alpha-quartz SiO$_{2}$ (space group P3$_{1}$21) | PBEsol | total energy with respect to the P3221 structure: 0.00 meV/atom
GeO$_{2}$ (space group Fm-3m) | PBE (remark: doubtful: it includes the strain energy of another functional's geometry) | total energy with respect to the P3221 structure: 658.7 meV/atom